- clean TiN(100), reaction [C4H9S]* + Ru(dmbd)(CO)3 → [C4H9S]Ru(dmbd)(CO)2* + CO (Ru(dmbd)(CO)3 = tricarbonyl(2,3-dimethylbutadiene)ruthenium) at a full inhibitor layer of butanethiol (bound by BuSH → C4H9S* + ½ H2; 5.6 per nm²), less one molecule per cell,, 1.78 nm² cell, gas at 10 Pa: transition-state theory on r2SCAN+rVV10 (remark: not checked against measurements; from a constrained structure, not a true saddle; the reference layer relaxed to a lower form; with estimated vibrations) log10 γ (γ = reaction probability per collision) at 250 °C -29.1
- a-Si3N4 slab terminated by NH2 (4.3 nm⁻²) and NH (4.3 nm⁻²), reaction N-H* + HfCp(NMe2)3 → N-Hf(C5H5)(NMe2)2* + HNMe2 (HfCp(NMe2)3 = (cyclopentadienyl)tris(dimethylamido)hafnium) at a full inhibitor layer of methanesulfonic acid (bound by MeSO3H + NH2* → CH3SO3* + NH3; 3.4 per nm²), less one molecule per cell,, 1.16 nm² cell, gas at 10 Pa: transition-state theory on rev-vdW-DF2//r2SCAN+rVV10 (remark: not checked against measurements; its edge-sharing tetrahedra may be unusually reactive; no saddle was found; one patch of a glass that a learned potential made; the products lie above the transition state; the slab has a lower form; with estimated vibrations) log10 γ (γ = reaction probability per collision) at 250 °C -21.6
- bare Mo(110), reaction MoCl5 → MoCl4* + Cl* at a full inhibitor layer of 1-hexene (bound by BuCHCH2 → C6H11* + ½ H2; 0.7 per nm²), 1.54 nm² cell, gas at 10 Pa: transition-state theory on rev-vdW-DF2//r2SCAN+rVV10 (remark: not checked against measurements; an upper limit; with estimated vibrations) log10 γ (γ = reaction probability per collision) at 400 °C 0.0
- W (110), bare, reaction Mo(CO)6 → Mo(CO)5* + CO* at a full inhibitor layer of butanal (bound by butanal → C4H7O* + ½ H2; 4.0 per nm²), less one molecule per cell,, 1.48 nm² cell, gas at 10 Pa: transition-state theory on optB88-vdW//r2SCAN+rVV10 (remark: not checked against measurements; an upper limit; with estimated vibrations) log10 γ (γ = reaction probability per collision) at 250 °C 0.0
- amorphous HfO2 with 6.7×10¹⁴ OH/cm², reaction O-H* + Ta(NMe2)5 → O-Ta(NMe2)4* + HNMe2 (Ta(NMe2)5 = pentakis(dimethylamido)tantalum), 1.19 nm² cell, gas at 10 Pa: transition-state theory on rev-vdW-DF2//r2SCAN+rVV10 (remark: this method missed its lab check on sticking probabilities; a lower, reacted state exists; an upper limit; no saddle was found; one patch of a glass that a learned potential made) log10 γ (γ = reaction probability per collision) at 250 °C 0.0
- Ru (0001), bare, reaction ethanedithiol → C2H5S2* + H* (by S-H scission; ethanedithiol = 1,2-ethanedithiol), 1.01 nm² cell, gas at 10 Pa: transition-state theory on rev-vdW-DF2//r2SCAN+rVV10 (remark: this method missed its lab check on sticking probabilities; an upper limit; no saddle was found) log10 γ (γ = reaction probability per collision) at 250 °C 0.0
- amorphous TiO2 with 4.1×10¹⁴ OH/cm², reaction [C4H9S]* + Hf(NMe2)4 → NMe2* + [C4H9S]Hf(NMe2)3 (Hf(NMe2)4 = tetrakis(dimethylamido)hafnium) at a full inhibitor layer of butanethiol (bound by BuSH + OH* → C4H9S* + H2O; 2.7 per nm²), 1.46 nm² cell, gas at 10 Pa: transition-state theory on HSE06-D3(BJ)//r2SCAN+rVV10 (remark: not checked against measurements; no saddle was found; one patch of a glass that a learned potential made; the products lie above the transition state; with estimated vibrations) log10 γ (γ = reaction probability per collision) at 250 °C -3.1
- methylated amorphous SiO2 with 2.8 × 10¹⁴ Si-CH3/cm² and 1.4 × 10¹⁴ OH/cm² (SiOCH model), reaction O-H* + Ta(NtBu)(NMe2)3 → O-Ta(NtBu)(NMe2)2* + HNMe2 (Ta(NtBu)(NMe2)3 = (tert-butylimido)tris(dimethylamido)tantalum), 1.45 nm² cell, gas at 10 Pa: transition-state theory on ωB97M-V//r2SCAN+rVV10 (remark: r2SCAN+rVV10 missed its lab check on sticking probabilities; an upper limit; no saddle was found; one patch of a glass that a learned potential made; the slab may have a lower form) log10 γ (γ = reaction probability per collision) at 250 °C 0.0
- amorphous Al2O3 with 7.2×10¹⁴ OH/cm², reaction [C2H5O]* + Mo(NtBu)2(NMe2)2 → NMe2* + [C2H5O]Mo(NtBu)2(NMe2) (Mo(NtBu)2(NMe2)2 = bis(tert-butylimido)bis(dimethylamido)molybdenum) at a full inhibitor layer of ethanol (bound by EtOH + OH* → C2H5O* + H2O; 5.4 per nm²), 1.11 nm² cell, gas at 10 Pa: transition-state theory on HSE06-D3(BJ)//r2SCAN+rVV10 (remark: not checked against measurements; from a constrained structure, not a true saddle; one patch of a glass that a learned potential made; the constraint may raise the top; the products lie above the transition state; the slab has a lower form; with estimated vibrations) log10 γ (γ = reaction probability per collision) at 250 °C -22.0
- gas-phase abstraction reaction of IrH(CO)4 with OH to give Ir(CO)4 and H2O: transition-state theory with Eckart tunneling on ωB97M-V//ωB97X-D3(BJ) (remark: not checked against measurements; overstated, as the saddle lies below the reactants; strong spin-orbit coupling is left out) log10 P_rxn (per collision, T = 100 °C, high-pressure limit) -2.0, log10 P_rxn (per collision, T = 200 °C, high-pressure limit) -2.2, log10 P_rxn (per collision, T = 300 °C, high-pressure limit) -2.2, log10 P_rxn (per collision, T = 400 °C, high-pressure limit) -2.3